Computed values

(0001)-oriented α-Al2O3 with a hydroxylated surface (15.3 bridging OH sites/nm²), band of the C-C stretch of CH2 bonded to C and Si (mixed with the C-C stretch of CH3 bonded to C; rock of CH3 bonded to C; the lower in wavenumber of 2 such; one mode per cell) at the reacting site after the step O-H* + Si(nPr)Cl3 → O-Si(nPr)Cl2* + HCl, A_cell = 1.4 nm²; DFT (PBEsol) (remark: the product may have lower forms); average length of the bonds undergoing the stretching vibration 1.528 Å